{"formula": "bare cobalt(0001)", "case": "reaction Ti(NMe2)4 → Ti(NMe2)3* + NMe2* (Ti(NMe2)4 = tetrakis(dimethylamido)titanium), surface cell area 0.84 nm²", "xc": "r2SCAN+rVV10", "remark": "crowded by its periodic images; the saddle may be that of another motion", "dTS(Ti–N) of the bond cleaved in the reaction [Å]": 3.24, "lower bound for the imaginary normal-mode frequency of the first-order saddle point [cm^-1]": 52}